Computed values

Crystal, Symmetry, Case, Functional, Remark, Result
MgZn₃Se₄, P4̄3m, "gold interstitial, ordered alloy", DD-RSH-CAM, -, "distance from the Au atom to its nearest neighbour, Se (charge +1) 2.38 Å; distance from the Au atom to its nearest neighbour, Se (charge 0) 2.74 Å; distance from the Au atom to its nearest neighbour, Zn (charge -1) 2.70 Å"
"SiH₄(ads) → SiH₃(ads) + H(ads) on TaSi₂(101̄2) (Si termination, Ta precoverage 17.7 nm⁻²)", -, 1.53 nm² surface supercell, rev-vdW-DF2, this method missed its lab check on clean surfaces' barriers; the layer has a lower arrangement that the search missed, energy of the transition state relative to the gas-phase reactant -2.68 eV
amorphous GaZnO_x (Ga/Zn = 2/1), -, "O atom (neighbours Ga at 1.84 Å (which has 5 O), Ga at 1.86 Å (4 O), Ga at 1.96 Å (3 O); 2.85 Å from the defect) at an O vacancy (charge 0; the missing O was bonded to 3 Ga; nearest metals Ga at 1.5 Å, Ga at 1.9 Å, Ga at 2.2 Å, Ga at 3.1 Å and Zn at 3.4 Å), spectral broadening 1 eV, measured ZnO peak used as the energy calibration standard", LAK with a full core hole on r²SCAN geometries, not checked against measurements; a learned potential made the glass; includes a lasting rearrangement of the glass, peak cross-section of the O K-edge absorption (1st of 3 peaks) 1.19 Mb; peak cross-section of the O K-edge absorption (2nd of 3 peaks) 0.93 Mb; peak cross-section of the O K-edge absorption (3rd of 3 peaks) 0.38 Mb
second transition state in the aqueous cleavage of the Si-Si bond of SiF3-SiH2BH3⁻ (a cluster model of boron-doped silicon) by OH⁻, -, "3 further explicit waters, etchant at 1 mol/L, associative path; at this point: Si-Si breaks and H transfer", B3LYP-D4/C-PCM, continuum solvation is poor at so high a charge, Si-Si distance (bond to the leaving group) 3.221 Å; magnitude of the imaginary frequency 382 cm-1
substitutional Cl at the O site in a-InGaZnO with In:Ga:Zn = 3:2:1, -, "O site with bonds of 1.89 Å to Ga, 1.94 Å to Zn, and 2.18 and 2.49 Å to In before substitution", HSE06 (relaxed in HSE06), a learned potential made the glass; not checked against measurements; one site in one model; includes a lasting rearrangement of the glass, "Fermi level, counted upwards from the conduction band minimum, at which the ion takes two electrons and parts into a neutral O vacancy and a distant ion (charge +1) 0.68 eV"
bare Mo(110), -, "one impact of a neutral 50 eV Ar atom, incident at 75° from the normal, on a line that passes 1.83 Å from Mo at the top and 1.43 Å from Mo at the top, slab at 0 K", r²SCAN molecular dynamics, "not checked against measurements; one trajectory, not a mean", number of the slab's bonds left broken 0.00
amorphous InGaO_x (In/Ga = 1/1), -, "O atom (bonded to 3 In and 1 Ga at 1.87 to 2.31 Å), non-defective cell, melt-quench realization 8", HSE06 on r²SCAN geometries, such values missed their lab check; a learned potential made the glass, quadrupole coupling C_Q of ¹⁷O -3.38 MHz
zincblende SiGe, F4̄3m, "substitutional phosphorus on the germanium site adjacent to the oxygen interstitial, an ordered alloy, charge -1, C2v symmetry, local vibrational mode: the 2nd highest of 8", DFT (r2SCAN), -, "share of the mode's kinetic energy (on the defect's O) 0.49; share of the mode's kinetic energy (on a Si 1.72 Å from the defect's O, the higher in share of 2 such) 0.21; share of the mode's kinetic energy (on a Si 1.72 Å from the defect's O, the lower in share of 2 such) 0.21; share of the mode's kinetic energy (on the defect's P) 0.07; angle of the motion from a ⟨100⟩ direction (for the defect's O) 0 degrees"